| formula | space group | functional | bulk modulus [GPa] |
|---|---|---|---|
| magnesium nickel phosphide (Mg2Ni3P) | P6_3/mmc, No. 194 | r²SCAN | 141 |
| titanium manganese gallium carbide (TiMn2GaC2) | P6_3/mmc, No. 194 | r²SCAN | 166 |
| niobium phosphide (Nb2P) | Pmma, No. 51 | r²SCAN | 211 |
| Y5Ru2Bi intermetallic | I4/mcm, No. 140 | r²SCAN | 60 |
| zirconium titanium sulfide (ZrTi2S) | Cmcm, No. 63 | r²SCAN | 145 |
| Ti2AgAu intermetallic | P4mm, No. 99 | r²SCAN | 142 |
| Ti2Rh2Au | P4/mbm | r²SCAN | 188 |
| zirconium nickel silicide (Zr2Ni6Si) | C2/m, No. 12 | r²SCAN | 199 |
| Sc4RuIr2 | R-3m | r²SCAN | 132 |
| La4C2F5 | Immm, No. 71 | r²SCAN | 63 |
| CaMg6Cu6 intermetallic | Immm, No. 71 | r²SCAN | 69 |
| vanadium aluminum arsenide (V6AlAs) | Pm-3, No. 200 | r²SCAN | 186 |
| Ti5PtZn4 intermetallic | P4/mmm, No. 123 | r²SCAN | 130 |
| ScLaO2S | P4mm, No. 99 | r²SCAN | 99 |
| AgAuZn intermetallic | P6_3/mmc, No. 194 | r²SCAN | 119 |
| barium titanium selenide (Ba2TiSe4) | I4/mmm, No. 139 | r2SCAN+rVV10 | 55 |
| CoAl2 intermetallic | P4/mmm, No. 123 | r²SCAN | 134 |
| Ho5Ni2Bi | I4/mcm | r²SCAN | 65 |
| Sc6CP2S3 | C2/m | r²SCAN | 106 |
| CaMgAuAl intermetallic | Cmc2_1, No. 36 | r²SCAN | 58 |
| LaMnNi2 intermetallic | R-3m, No. 166 | r²SCAN | 82 |
| Pd6Ge2P | P-62m, No. 189 | r²SCAN | 175 |
| Sc4Pd5Cu intermetallic | P4/mmm, No. 123 | r²SCAN | 127 |
| Pt2Zn intermetallic | P2/m, No. 10 | r²SCAN | 222 |